Calculated properties

formula & space group & system & functional & remark & result \\
\hline
HfZrB & P2/m & +1.6% biaxial strain in the (001) plane, other dimensions held & DFT-PBEsol & - & density of states within about 0.4 eV of the Fermi level 0.628 states/eV per atom; energy relative to the unstrained cell 8.560 meV/atom; mean in-plane stress, positive in tension 5.416 GPa \\
Fe$_{5}$Si & P$\bar{3}$m1 & - & DFT-PBEsol & - & formation energy -0.3 eV/atom \\
Sc$_{3}$AsS & P2$_{1}$/m & - & PET-MAD-S 1.6 (machine-learned potential) & - & formation energy -1.5 eV/atom \\
ordered Pb$_{2}$CdTe$_{2.5}$Se$_{0.5}$ & C2/m & -2% equibiaxial strain in (001) & DFT-PBEsol & - & energy relative to the unstrained cell 4.732 meV/atom; mean in-plane stress, positive in tension -1.265 GPa \\
EuNi$_{2}$Sb$_{2}$ & I4/mmm & - & DFT-PBEsol & - & density of states within about 0.2 eV of the Fermi level 1.342 states/eV per atom; spin polarisation near the Fermi level 64.71 %; largest spin moment on one atom 6.519 μB \\
Ni3InSn2 & P6/mmm & - & DFT (LDA) & - & density of states within about 0.2 eV of the Fermi level 0.354 states/eV per atom \\
ordered Ge$_{0.75}$Si$_{0.25}$C & P$\bar{6}$m2 & uniaxially strained by -2% along [11$\bar{2}$0] & HLE16 & - & mean electron effective mass 0.55 m_e \\
AgAlHfSe$_{4}$ & I$\bar{4}$ & - & PET-OMAD-S (machine-learned potential) & - & formation energy -0.7 eV/atom \\
RbCaSbI$_{6}$ & P312 & - & DFT-r2SCAN & - & elastic constant C33 8.08 GPa; elastic constant C44 4.56 GPa; Poisson's ratio (Hill average) 0.325; longitudinal speed of sound in a polycrystal 1.954 km/s; transverse speed of sound in a polycrystal 0.995 km/s; elastic Debye temperature 90.93 K \\
FeTlNa$_2$O$_4$ & P2/m & - & MS-B86bl & doubtful: it includes the strain energy of another functional's geometry & formation energy -1.1 eV/atom \\
Sc$_{2}$ZnSb$_{4}$ & P$\bar{4}$m2 & -1.6% equibiaxial strain in (001) & PET-MAD-S 1.6 (machine-learned potential) & - & energy relative to the unstrained cell 4.140 meV/atom; mean in-plane stress, positive in tension -1.728 GPa \\
NaHg$_{2}$InS$_{4}$ & Cm & - & DFT-r2SCAN & - & mean distance from the Na site to its 4 nearest neighbours 2.649 Å \\
KTlAu2I4 & I222 & - & DFT-PBEsol & - & volume 37 Å³/atom \\
NbIr$_{3}$Al$_{2}$ & P4/mmm & - & SG4 & - & elastic constant C33 411.5 GPa; elastic constant C44 166.3 GPa; Poisson's ratio (Hill average) 0.269; longitudinal speed of sound in a polycrystal 5.680 km/s; transverse speed of sound in a polycrystal 3.194 km/s; elastic Debye temperature 438.2 K \\
CrTiSiC$_{3}$ & P3m1 & - & DFT-PBEsol & - & volume 11 Å³/atom \\
La$_{4}$MnPdN$_{4}$ & Cmmm & - & DFT-r2SCAN & - & density 7.130 g/cm³; mean distance to the nearest neighbour 2.190 Å; lattice constant a 5.316 Å; lattice constant b 12.76 Å; lattice constant c 5.307 Å; mean distance from the Mn site to its 2 nearest neighbours 1.944 Å \\
V$_{2}$MoSe$_{6}$ & P1 & P1 configuration & HSE06+D3(BJ) & - & density of states within about 0.4 eV of the Fermi level 0.209 states/eV per atom \\
Mg2Hg3Te5 & I-4m2 & - & TASK & - & mean electron effective mass 0.11 m_e \\
PtSSe & I2$_{1}$2$_{1}$2$_{1}$ & - & optB88-vdW & - & density of states within about 0.2 eV of the Fermi level 0.664 states/eV per atom \\
ordered Sc$_{2}$S$_{0.5}$Se$_{2.5}$ & C2/m & - & DFT-PBEsol & - & volume 23 Å³/atom \\
YSe & F$\bar{4}$3m & - & DFT (LDA) & - & transverse speed of sound in a polycrystal 1.137 km/s; elastic Debye temperature 123.1 K \\
PdS$_{2}$Br$_{6}$ & P$\bar{1}$ & under an applied pressure of 4 GPa & r2SCAN+rVV10 & doubtful & hole mass (harmonic mean over directions) 0.548 m_e \\
rhombohedral LaOF & - & - & QSGW & - & calculated band gap 7.5 eV \\
Pb4GeSe3Te2 & R-3m & - & r2SCAN+rVV10 & doubtful & hole mass (harmonic mean over directions) 0.103 m_e \\